First-principles data

One impact of a neutral 25 eV Ar atom on α-cristobalite SiO2(101) with 2.4 OSiMe3 and 2.4 OH per nm² (incident along the normal, on a line that passes 1.79 Å from H 0.4 Å above the top and 1.19 Å from H 0.1 Å below the top, slab at 0 K, depths below the host's highest atom, negative above it) was studied in r2SCAN molecular dynamics (remark: one trajectory, not a mean), where its depth of the projectile (at 38.1 fs) equals 0.80 Å, its depth of the projectile (at 44.5 fs) equals 1.43 Å, its depth of the projectile (at 61.5 fs) equals 2.79 Å, its depth of the projectile (at 83.7 fs) equals 2.90 Å, its depth of the projectile (at 158.7 fs) equals 1.22 Å and its depth of the projectile (at 259.2 fs) equals -0.60 Å.

Within rev-vdW-DF2, the reaction N2O* → N2* + O* on Ru(0001) precovered with 0.6 cymene per nm² (1.59 nm² cell, cymene: p-cymene) (remark: this method missed its lab check on clean surfaces' barriers) is found to have an activation barrier from the adsorbed reactant of 0.12 eV and a reverse activation barrier from the separately adsorbed products of 2.95 eV.

Within r2SCAN on HSE06 geometries, the oxygen-titanium pair (Oᵢ–Ti_Hf) in m-hafnium(IV) oxide (charge +1, spin 1/2, about C1 symmetry, nucleus: Hf with 8 O at 2.08 to 2.35 Å, 2.17 Å from the atom with the most spin) is found to have a net spin on the atom (in its Voronoi cell) of -0.012 electrons.

Within harmonic transition-state theory on optB88-vdW//rev-vdW-DF2, the reaction Si2H6* → 2 SiH3* on Si-terminated tetragonal MoSi2(112) precovered with 2.4 (CH3)3CN per nm² (1.65 nm² cell) (remark: the same calculation in rev-vdW-DF2 missed its lab check on clean surfaces' barriers) is found to have a log10 of the forward rate constant in s⁻¹ (200 °C) of -3.8, a log10 of the forward rate constant in s⁻¹ (300 °C) of -1.3, a log10 of the forward rate constant in s⁻¹ (400 °C) of 0.4, a log10 of the backward rate constant in s⁻¹ (300 °C, per site at unit coverages) of -4.3 and a log10 of the reaction probability per collision from the gas (300 °C, if the layer doesn't block it) of -12.7.